When interstitial O atom in the vicinity of the SiO2/Si3N4 interface (1.9 Å from interface 1 in a-SiO2, bonded to 2 Si for q = +2 and to 2 Si for q = -2) is calculated with HISS (remark: one site in one model; includes a wider rearrangement of the stack; the defect moves or rebonds away from this site; the same calculation in HSE06 missed its lab check), the defect effective U parameter centered on charge state -1 is -2.28 eV.
When interstitial molecular O2 in amorphous In-Ga-Zn-O with In:Ga:Zn of 2:1:1 (site adjoining a void, optimized at q = 0 to O2 of spin multiplicity 3, one O with a 2.43 Å bond to Zn, the other with no M–O bond) is calculated with HSE06 (relaxed in HSE06) (remark: a learned potential made the glass; not checked against measurements, and a related check on crystals missed; one site in one model), the effective two-electron correlation energy (U_eff) is -0.72 eV.
When V_O near the orthorhombic Hf0.5Zr0.5O2(100)/amorphous SiO2 interface (4.5 Å into orthorhombic Hf0.5Zr0.5O2 from interface 2, site bonded to 1 Hf + 2 Zr) is calculated with HISS (remark: one site in one model; the same calculation in HSE06 missed its lab check), the defect effective U parameter centered on charge state +1 is 0.38 eV, the defect effective U parameter centered on charge state 0 is 1.16 eV and the defect effective U parameter centered on charge state -1 is 0.08 eV.
When interstitial molecular O2 in amorphous In-Ga-Zn-O with In:Ga:Zn of 4:2:3 (at a site beside a void where it rests at charge 0 as a triplet O2 molecule, with O bonded to In at 2.51 Å, In at 2.64 Å, and O bonded to no metal) is calculated with r2SCAN (remark: a learned potential made the glass; not checked against measurements, and a related check on crystals missed; one site in one model), the effective two-electron correlation energy (U_eff) is 0.47 eV.
We ran HSE06 (relaxed in HSE06) on interstitial molecular O2 in amorphous In-Ga-Zn-O with In:Ga:Zn of 1:3:6 (site adjoining a void, optimized at q = 0 to O2 of spin multiplicity 3, one O with a 2.32 Å bond to Zn, the other with no M–O bond) (remark: a learned potential made the glass; not checked against measurements, and a related check on crystals missed; one site in one model; includes a lasting rearrangement of the glass) and found that its effective two-electron correlation energy (U_eff) is 0.45 eV.
When the O2 interstitial in amorphous InGaZnO4 with a low mass density of 5.53 g cm⁻³ (void-adjacent site whose q = 0 configuration is triplet O2 with neither O metal-bound) is calculated with HSE06 (remark: a learned potential made the glass; not checked against measurements, and a related check on crystals missed; one site in one model), the effective two-electron correlation energy (U_eff) is 0.36 eV.
We ran r2SCAN on interstitial O near the interface of amorphous SiO2 on amorphous InGaZnO4 (3.0 Å into the amorphous InGaZnO4 from interface 2, bonded to 1 In + 1 O at charge +1, bonded to 3 In at charge -2) (remark: one site in one model; includes a wider rearrangement of the stack; the same calculation in HSE06 missed its lab check) and found that its defect effective U parameter centered on charge state 0 is 1.50 eV.
When N on O's site in amorphous In-Ga-Zn oxide (In:Ga:Zn = 2:3:1) (at an O site originally bonded to Ga at 1.86 Å, Zn at 2.05 Å, In at 2.10 Å, In at 2.30 Å) is calculated with HISS (remark: a learned potential made the glass; not checked against measurements, and a related check on crystals missed; a single hole may be bound too weakly; one site in one model), the effective two-electron correlation energy (U_eff) is -1.10 eV.